HSE gives Sr7MgSi4 (P-43m) (remark: doubtful: it includes the strain energy of another functional's geometry) an enthalpy of mixing ΔH_mix from the Fm-3m end members Mg2Si and Sr2Si of 48.50 meV per atom.